PdNi₃Se₆ (R3, no. 146) by r2SCAN+rVV10 => density of states within about 0.4 eV of the Fermi level 0.553 states/eV per atom
TaCo₄Cu (F-43m, no. 216), Au substituting for Cu, 1 in 4 by r2SCAN => density of states within about 0.4 eV of the Fermi level 0.943 states/eV per atom, spin polarisation near the Fermi level -51.81 %, net spin moment of the cell 22.77 μB, largest spin moment on one atom 1.696 μB
TaFePd₁₄ (P4/mmm, no. 123) by r2SCAN => density of states within about 0.4 eV of the Fermi level 0.886 states/eV per atom, spin polarisation near the Fermi level -14.67 %, largest spin moment on one atom 3.604 μB
Zr₄SnC₂Sb (P-6m2, no. 187) by vdW-DF2 => density of states within about 0.4 eV of the Fermi level 0.447 states/eV per atom
famatinite (Cu₃SbS₄) by PBEsol+D3(BJ) => density of states within about 0.4 eV of the Fermi level 0.311 states/eV per atom
Zr4VC2N3 (Imm2), neutral Zr vacancy (site 3 of 4), 30-atom cell by PBEsol => density of states within about 0.4 eV of the Fermi level 0.319 states/eV per atom
Zr4GeP2 (P21/m), neutral H interstitial, 28-atom cell by r2SCAN => density of states within about 0.4 eV of the Fermi level 0.426 states/eV per atom
Ge₁₀SiC (Cm, no. 8), neutral missing Ge atom (site 4 of 10), 36-atom cell by GFN1-xTB (tight binding) => density of states within about 0.4 eV of the Fermi level 0.298 states/eV per atom
SnGe6 (R-3m) by LDA => density of states within about 0.4 eV of the Fermi level 0.052 states/eV per atom
MgCu₂O₃ (Pmmn, no. 59), Bi substituting for Cu, 12.5% Bi by LDA => density of states within about 0.4 eV of the Fermi level 0.403 states/eV per atom
CaAuZn2 (P21/m) by PBEsol => density of states within about 0.4 eV of the Fermi level 0.495 states/eV per atom
In₅Ga₂Sn₄ (C2/m, no. 12), neutral missing Sn atom (8-fold site), 33-atom cell by r2SCAN => density of states within about 0.4 eV of the Fermi level 0.448 states/eV per atom
TiNbFe₄ (F-43m, no. 216) by PBEsol => density of states within about 0.4 eV of the Fermi level 1.308 states/eV per atom, spin polarisation near the Fermi level -9.55 %, largest spin moment on one atom 1.028 μB
ordered Cr₃Sn₀.₂₅Si₀.₇₅ (Fm-3, no. 202) by LDA => density of states within about 0.4 eV of the Fermi level 0.725 states/eV per atom
CaPd6As4 (P-6m2), Si substituting for As (9-fold site), 1 in 12 by r2SCAN => density of states within about 0.4 eV of the Fermi level 0.494 states/eV per atom
Sc₂InN (R-3m, no. 166), neutral missing Sc atom, 28-atom cell by SCAN+rVV10 => density of states within about 0.4 eV of the Fermi level 0.483 states/eV per atom
Fe₃Co₂Ni₃ (P3m1, no. 156) by optB88-vdW => density of states within about 0.4 eV of the Fermi level 1.288 states/eV per atom, spin polarisation near the Fermi level -24.47 %, largest spin moment on one atom 2.343 μB
V₆MoRu (P4/mmm, no. 123), Ti substituting for vanadium (site 1 of 3), 1 in 24 by r2SCAN => density of states within about 0.4 eV of the Fermi level 1.076 states/eV per atom
hexagonal Ti₃Sn, Pt substituting for Sn, 8.33% Pt by MS0 (remark: doubtful: the average over energy may be far from the value at the Fermi level itself, and can even change the other way) => density of states within about 0.4 eV of the Fermi level 1.089 states/eV per atom
Ta₄Nb₃ (P6/mmm, no. 191) by rev-vdW-DF2 => density of states within about 0.4 eV of the Fermi level 1.006 states/eV per atom
ordered Sn₁.₅Si₅.₅C (P3m1, no. 156), Mg substituting for Sn (site 1 of 3), 1 in 9 by HSEsol => density of states within about 0.4 eV of the Fermi level 0.073 states/eV per atom
ScZr9In2 (P4/mmm) by HISS => density of states within about 0.4 eV of the Fermi level 0.808 states/eV per atom
WPt₂ (Immm, no. 71), Si substituting for W, 1 in 9 by AM05 => density of states within about 0.4 eV of the Fermi level 0.513 states/eV per atom
TaNb₂Rh₃ (P4/mmm, no. 123), vanadium substituting for Ta, 1 in 4 by HSE06 => density of states within about 0.4 eV of the Fermi level 0.658 states/eV per atom
Hf₇TiC₂N₂ (Pmm2, no. 25) by r2SCAN => density of states within about 0.4 eV of the Fermi level 0.451 states/eV per atom
CaLaBi₆ (P4/mmm, no. 123), Si substituting for Bi (next to 8 Bi and 4 Ca), 1 in 24 by PBEsol => density of states within about 0.4 eV of the Fermi level 0.567 states/eV per atom
TaWS₂Se₂ (R3m, no. 160), Br substituting for Se (next to 3 W), 1 in 8 by r2SCAN+D3(BJ) (remark: doubtful: the average over energy may be far from the value at the Fermi level itself, and can even change the other way) => density of states within about 0.4 eV of the Fermi level 0.363 states/eV per atom
Ti₃CrAl₂C₂ (P3m1, no. 156), neutral missing Ti atom (site 1 of 3), 32-atom cell by mBEEF => density of states within about 0.4 eV of the Fermi level 0.431 states/eV per atom, spin polarisation near the Fermi level 11.36 %, largest spin moment on one atom 1.956 μB
Sr₂RhGa (R3m, no. 160), Sn substituting for Ga, 1 in 7 by PBEsol => density of states within about 0.4 eV of the Fermi level 0.791 states/eV per atom
Ni2CuAl4 (R3m), neutral Ni vacancy (next to 6 Al and 6 Ni), 28-atom cell by r2SCAN => density of states within about 0.4 eV of the Fermi level 0.459 states/eV per atom
Co₄PtNi₄ (I4/mmm, no. 139), neutral missing Co atom, 27-atom cell by r2SCAN+rVV10 => density of states within about 0.4 eV of the Fermi level 0.886 states/eV per atom, spin polarisation near the Fermi level -67.15 %, net spin moment of the cell 31.04 μB, largest spin moment on one atom 2.093 μB
Zr₂TaSi₂ (P4/mbm, no. 127), Bi substituting for Si, 12.5% Bi by PBEsol (remark: doubtful: the average over energy may be far from the value at the Fermi level itself, and can even change the other way) => density of states within about 0.4 eV of the Fermi level 0.435 states/eV per atom